DFT results

Calculations on ScInAlN3 (P3m1) with PBEsol yield an average volume per atom of 10.7 Å³/atom.
With r2SCAN+rVV10, we obtain for a sheet of Ga2SeS (R3m) (2 layers) (remark: doubtful) an ionisation energy of 5.76 eV.
Calculations on Pb$_3$Se$_2$Te (Immm, #71) with r2SCAN yield a calculated bandgap of 0.72 eV.
With r2SCAN, we obtain for AgSbS$_3$ (C2/m, #12) (remark: doubtful) a directional harmonic mean hole mass ⟨1/m$_h$*⟩⁻¹ of 2.382 mₑ.
Calculations on neutral antisite magnesium on the tantalum sublattice (Mg$_{Ta}$) in MgTaNbO$_6$ (P$\bar{4}$2$_1$m, #113) (pure-element reservoirs, 36-atom supercell) with MACE-MPA-0 (machine-learned potential) yield an energy of formation of 7.48 eV.
With PET-OMat-S (machine-learned potential), we obtain for ordered FeSe$_{0.5}$Te$_{0.5}$ (P$\bar{6}$m2, #187) a formation energy from the elements of 0.05 eV per atom.
With r2SCAN, we obtain for scandium replacing strontium (Sc$_{Sr}$) in Sr$_2$ZnN$_2$ (I4/mmm, #139) (1 out of 10) a substitutional energy of -0.56 eV.
Calculations on a 2D form of WMo$_3$SSe$_7$ (Cm, #8) (2-layer slab) with PBE+D3(BJ) (remark: doubtful) yield an ionisation energy of 5.13 eV.
With HSE06@PBE, we obtain for oxygen replacing chlorine (O$_{Cl}$) (site 2 of 4) in BaMgF$_2$Cl$_2$ (Cm, #8) (1 out of 8) a calculated HOMO-LUMO gap of 3.574 eV, a net spin magnetization integrated over the cell of 1 Bohr magnetons and a maximum local spin moment of 0.444 Bohr magnetons.
Calculations on the (010) surface plane of TaWO$_4$ (Cmmm, #65) (14.2 Å slab) with PW91 yield a density of states N(E) averaged over approximately E$_F$ ± 0.2 eV of 0.511 states/eV per atom.
Calculations on iron replacing gallium (Fe$_{Ga}$) (site 4 of 4) in ordered GaSe$_{0.75}$S$_{0.25}$ (P3m1, #156) (1-in-16 doping, with +2% equibiaxial strain parallel to (0001)) with PBE+D3(BJ) (remark: doubtful) yield a substitutional energy of 1.81 eV.
With HSEsol, we obtain for P substituting for O (site 1 of 3) in a sheet of MoO3 (8.33% P) (remark: doubtful) an ionisation energy of 8.39 eV.